DFT results

## HfN4Nb2W in Pmm2
PBEsol results
B_0: 336 GPa

## SrPd2P2 in P4/mmm
HSE06 results
B_0: 101 GPa

## Cu6MgAl in Fm-3m
HSE06 results
B_0: 110 GPa

## MgY2SnO6 in R-3
LDA results
B_0: 116 GPa

## Nb2TaV2 in Cmcm
PBEsol results
B_0: 190 GPa

## Lu2Pd2Ge in Immm
MACE-MPA-0 (machine-learned potential) results
B_0: 104 GPa

## O4SbTa in Cmc21
SevenNet-0+D3(BJ) (machine-learned potential) results
B_0: 78 GPa

## Cd4Hg2S4SeTe in P1
PBEsol results
remark: doubtful: it relaxed to a cell whose proportions differ from the given one's by over 8%
B_0: 55 GPa

## HfPtZn4 in P6/mmm
PBEsol results
B_0: 145 GPa

## ordered Sr1.5Ca0.5SO in P4/mmm
SG4 results
B_0: 65 GPa

## Cs5FH4 in R-3m
SevenNet-l3i5 (machine-learned potential) results
B_0: 8 GPa

## HfCl2IBr in Pc
rVV10 results
B_0: 14 GPa

## IrRbS2 in R3m
PET-OMAD-S (machine-learned potential) results
B_0: 75 GPa

## SrCaZn2Si2 in P-3m1
PBEsol results
B_0: 57 GPa

## HfSn2S6 in R-3
vdW-DF results
B_0: 26 GPa

## Sr4GeSn in R-3m
PET-OMAD-S (machine-learned potential) results
B_0: 26 GPa

## ordered Cs2AgTa0.5Nb0.5Se4 in F222
r2SCAN results
B_0: 15 GPa

## F6K2Pt in Fm-3m
PBEsol results
B_0: 20 GPa

## ordered CaCd1.5Zn0.5O3 in C2
r2SCAN results
B_0: 82 GPa

## FrLuTe2 in P63/mmc
PBEsol results
B_0: 31 GPa

## Al4Ir5Mo2Ru in I4/mmm
PET-OMAD-S (machine-learned potential) results
B_0: 255 GPa

## In2Pd in I4/mcm
HSE06 results
B_0: 83 GPa

## Cd2HgS2Te in P3m1
PET-OMat-S (machine-learned potential) results
B_0: 44 GPa

## GaInAsBi in P3m1
PBEsol results
B_0: 47 GPa